r2SCAN run on Gd4GeO8 (space group Pnma), (010) surface, ending in half a plane of O over half a plane of Gd, half a plane of Gd, half a plane of O and O finished: surface energy = 1.20 J m-2
r2SCAN run on YAgSi (space group P-62m), (11-21) surface, ending in AgSi over Y finished: E_vac − EF = 3.74 eV
r2SCAN run on ordered W₀.₂₅Mo₀.₇₅ (space group Fm3̄m), neutral molybdenum vacancy (V_{Mo}), site 4b at 0.5 0.5 0.5, Mo-rich finished: formation enthalpy = 3.13 eV
r2SCAN+rVV10 with HSE06 band edges run on spinel Sc₂CdSe₄, cadmium vacancy (V_{Cd}) (remark: further charges may be stable) finished: (+2/−2) CTL above the VBM = 0.23 eV, (+2/−2) CTL below the CBM = 1.13 eV
r2SCAN+rVV10 with HSE06 band edges run on Cd3BeTe4 (space group I-42m), Li on Be's site, in the growth that favours it most finished: formation energy with the Fermi level at midgap = 0.03 eV
r2SCAN with HSE06 band edges run on 4H-SiC (space group P63mc), Cr on C's site, site 2a at 0 0 0.19 (remark: further charges may be stable) finished: acceptor ionization energy (0/−1) = 2.90 eV, (0/−1) CTL below the CBM = 0.24 eV; vs experimental value: SiC (4H, P63mc): defect level below the conduction band = 0.74 eV (for Cr, acceptor, deep Cr3 level, DLTS), defect level below the conduction band = 0.18 eV (for Cr, acceptor, cubic site, DLTS and radiotracer)
r2SCAN+U run on CrZrF6 (space group I4/mmm), neutral Zr vacancy, Zr-rich finished: formation enthalpy = 9.75 eV
r2SCAN with HSE06 band edges run on RhBiS (space group P2₁3), chlorine at the sulfur position (Cl_{S}) (remark: further charges may be stable) finished: (+1/0) CTL above the VBM = 0.93 eV, donor ionization energy (+1/0) = 0.01 eV
r2SCAN with HSE06 band edges run on Ag2MgGeS4 (space group I-4), Sb on Ge's site finished: unpaired electron count at charge +1 = 0.00, unpaired electron count at charge 0 = 1, unpaired electron count at charge -1 = 0.00
r2SCAN run on Pb₇In₈Sr₂₁ (space group Fm3̄m), (110) surface, Sr termination above 2 Pb, 2 Sr and 4 Sr finished: E_vac − EF = 3.24 eV
r2SCAN run on YLiKF₅ (space group P2₁/c), (010) surface, F termination above K, F, F and F, from the bulk band edges finished: ionization potential (IP) = 8.31 eV
HSE06 run on Sn₅Se₄ (space group P2₁/c), (101̄) surface, Se termination above Sn, Sn and Sn, from the bulk band edges finished: ionization potential (IP) = 4.81 eV
r2SCAN with HSE06 band edges run on SnSrTeO₆ (space group P312), terbium at the strontium position (Tb_{Sr}), in the growth that favours it most (remark: further charges may be stable) finished: energy of formation for net charge +1 with the electron chemical potential at the VBM = -2.07 eV, energy of formation for net charge -1 with the electron chemical potential at the VBM = 6.44 eV
r2SCAN run on Tl₅Sm₃ (space group Cmcm), (111) surface, Tl termination above Tl and Sm finished: mean of the two principal surface stresses (tension positive) = 1.1 N/m
r2SCAN run on GeTe₂O₆ (space group P2₁/c), neutral germanium vacancy (V_{Ge}), Ge-rich finished: Δμ_tot = 0.0 μ_B
r2SCAN run on Er2Pd2In (space group P4/mbm), (110) surface, ending in Er over 2 In and, on the other side, ending in Pd over Er2Pd2 finished: averaged surface energy E_surf = 1.37 J m-2, average of the principal surface stresses (mean of both faces, tension positive) = 1.1 N/m
r2SCAN with HSE06 band edges run on tetragonal perovskite TiPbO₃, chlorine at the oxygen position (Cl_{O}), site 1b at 0.5 0.5 0.84 (remark: further charges may be stable) finished: (+1/0) CTL above the VBM = 2.60 eV, donor ionization energy (+1/0) = 0.46 eV
r2SCAN run on Mn₂CaP₂ (space group P3̄m1), (101̄1) surface, Mn termination above P, from the bulk band edges finished: electron affinity = 2.91 eV
HSE06 run on SnS0.625Se0.375 (space group Pnma), random alloy finished: calculated VBM–CBM gap = 1.14 eV
r2SCAN with HSE06 band edges run on Ge2ON2 (space group Cmc21), interstitial H, in the growth that favours it most finished: formation energy with the Fermi level at midgap = 0.41 eV
HSE06 run on InCa₂LiGe₂ (space group Pnma), (100) surface, LiCa termination above CaIn, from the bulk band edges finished: electron affinity = 1.92 eV
HSE06 run on MgSeO₄ (space group Pnma), fluorine at the oxygen position (F_{O}), site 8d at 0.12 0.05 0.33 finished: (+1/−1) CTL above the VBM = 2.84 eV, (+1/−1) CTL below the CBM = 2.79 eV
r2SCAN with HSE06 band edges run on SrYF5 (space group C2/c), Zr on Y's site finished: E_ZPL (hole capture, initial charge 0) = 7.08 eV, structural relaxation energy after a defect of charge 0 captures a hole = 1.61 eV, average vibrational quantum for hole capture by a center of charge 0 = 52 meV, lower-bound Huang-Rhys factor for capture of a hole by the defect with charge 0 = 31.2, classical hole capture barrier (q = 0) = 4.65 eV, photoluminescence peak energy for radiative recombination of a valence-band hole with the defect in charge state 0 = 5.47 eV
r2SCAN run on CrCuSe₂ (space group R3m), (101̄4) surface, half a plane of Cu termination above Se, from the bulk band edges finished: electron affinity = 4.82 eV